First-principles data

We ran r2SCAN on Ti2AuAl3 [P63/mmc] and found that its states at Fermi level with spin-orbit coupling is 0.58 per eV per atom.

When Cu4 Ge4 Y3 [Immm] is calculated with r2SCAN, the unscreened plasma energy of free electrons is 3.62 eV, the least unscreened plasma energy over polarisations is 2.91 eV, the lowest plasmon is 15.24 eV, the sunlight absorbed by an opaque piece is 48 %, the daylight through a 10 nm film is 40 % and the width of hyperbolic range is 0.00 eV.

When Au1 O2 Sc1 [R-3m] is calculated with r2SCAN, the elastic constant (C11) is 216 GPa, the elastic constant (C12) is 75.5 GPa, the elastic constant (C13) is 113 GPa, the elastic constant (C33) is 382 GPa, the elastic constant (C44) is 17.8 GPa and the elastic constant (C14) is 1.1 GPa.

We ran r²SCAN shifted to the HSE06 gap on K3 Lu1 O9 Si3 [Pmn2_1] and found that its onset of direct absorption at 1 per μm is 5.74 eV, its computed onset above band gap is 0.21 eV, its onset of direct absorption at 10 per μm is 7.84 eV, its direct absorption at 589 nm is 0.00 per μm and its efficiency of an ideal solar cell 0.5 μm thick by direct absorption is 0.0 %.

We ran r²SCAN+rVV10 on C8H13CuN5O7 [P-1] and found that its effective density of valence states at 300 K is 8.9e+20 per cm³, its distance to the next valence band of its spin is 0.00 eV and its distance to the valence top of the other spin is 0.07 eV.

We ran r2SCAN on Mo1 Pt4 Rh2 [C2/m] (remark: metallic, and in good metals electrons carry most of the heat) and found that its bulk over shear modulus is 2.33, its longitudinal sound speed is 5.03 km/s, its transverse sound speed is 2.63 km/s, its mean sound speed is 2.94 km/s, its Debye temperature is 357 K and its minimum lattice thermal conductivity is 0.95 W/(m K).

When Mg3Au12In [P4/mmm] is calculated with r2SCAN, the interband ε2 (0.5 eV) is 78, the interband ε2 (0.75 eV) is 25, the interband ε2 (1 eV) is 11, the interband ε2 (1.25 eV) is 5.8, the interband ε2 (1.5 eV) is 4.2 and the interband ε2 (2 eV) is 7.7.

When Ba1 Cs3 I8 Rb3 [R-3m] is calculated with r²SCAN+rVV10, the volume is 55.6 Å³/atom.

We ran r²SCAN shifted to the HSE06 gap on Mg1 Se2 [R-3m] and found that its computed onset above band gap is 0.17 eV and its onset of direct absorption at 10 per μm is 1.94 eV.

We ran r2SCAN on Br1 Cl1 Nb1 S2 [P-1] and found that its r2SCAN gap without the coupling is 1.70 eV.

When Bi1 Dy1 Se4 Tl2 [P2/m] is calculated with r²SCAN+rVV10, the mean Bader basin volume (Tl) is 30.5 Å³, the mean Bader basin volume (Dy) is 16.8 Å³, the mean Bader basin volume (Bi) is 23.6 Å³ and the mean Bader basin volume (Se) is 32.7 Å³.

When VOF (rutile, P42/mnm) is measured, the density is 4.41 g/cm³ (X-ray density, X-ray cell). We ran r²SCAN+U on VOF (vanadium(III) oxyfluoride) [Pmn2_1] and found that its density is 4.33 g/cm³.

We ran r²SCAN+U shifted to the HSE06 gap on Ca1 O9 P2 Ti2 [Pnma] and found that its computed onset above band gap is 0.31 eV, its onset of direct absorption at 10 per μm is 5.61 eV, its direct absorption at 589 nm is 0.00 per μm and its efficiency of an ideal solar cell 0.5 μm thick by direct absorption is 6.5 %.

We ran r2SCAN on Co2FePdSe6 [R3] and found that its mean Bader basin volume (Co) is 10.7 Å³, its mean Bader basin volume (Fe) is 10.6 Å³, its mean Bader basin volume (Pd) is 15.9 Å³ and its mean Bader basin volume (Se) is 21.9 Å³.

We ran r2SCAN on Ba2 N4 Sr1 W1 [Pmn2_1] and found that its volume is 21.4 Å³/atom.

When Co2 Fe5 [R-3m] is calculated with r2SCAN, the absorption of a small sphere in water (400 to 700 nm) is 14 μm²/μm³ and the absorption of a small sphere in water (700 to 1350 nm) is 5.6 μm²/μm³.

When Y2Ti4Zn3N3 [C2/c] is calculated with r2SCAN, the states at the Fermi level is 0.39 per eV per atom.

When C2 Ce1 Ni1 [Amm2] is calculated with r2SCAN, the states at the Fermi level per eV per atom of its element (Ce 5d) is 0.62, the states at the Fermi level per eV per atom of its element (Ce 4f) is 0.50, the states at the Fermi level per eV per atom of its element (Ni 3d) is 0.35 and the states at the Fermi level per eV per atom of its element (C 2p) is 0.12.

When C10H12N2O6S2 [P2_1/c] is calculated with r²SCAN+rVV10 shifted to the HSE06 gap, the refractive index at long wavelengths is 1.84, the electronic permittivity is 3.37, the refractive index at 589 nm is 1.90, the birefringence at long wavelengths is 0.299, the birefringence at 589 nm is 0.365 and the Abbe number is 16.

When C17H15N2O2 [Cc] is calculated with r²SCAN+rVV10, the magnetisation is 0.037 T.

When Na5AgCl6 [C2/m] is calculated with r2SCAN, the volume is 21.9 Å³/atom.

We ran r2SCAN on Ca1 Mg1 Sn6 [P4/mmm] and found that its unscreened plasma energy of free electrons is 5.91 eV, its least unscreened plasma energy over polarisations is 5.84 eV, its lowest plasmon is 13.13 eV, its plasmonic quality −ε1/ε2 at 633 nm is 1.9, its sunlight absorbed by an opaque piece is 16 % and its daylight through a 10 nm film is 18 %.

When Ga3 Pd4 Y2 Zn1 [P-4m2] is calculated with r2SCAN, the unscreened plasma energy of free electrons is 4.78 eV, the least unscreened plasma energy over polarisations is 3.90 eV, the lowest plasmon is 13.29 eV, the plasmonic quality −ε1/ε2 at 633 nm is 1.0, the sunlight absorbed by an opaque piece is 32 % and the daylight through a 10 nm film is 43 %.

We ran r²SCAN shifted to the HSE06 gap on K1 Li1 S3 Ti1 [C2/c] and found that its refractive index at 589 nm (along a) is 2.60, its refractive index at 589 nm (along b) is 2.65 and its refractive index at 589 nm (perpendicular to the ab plane) is 3.22.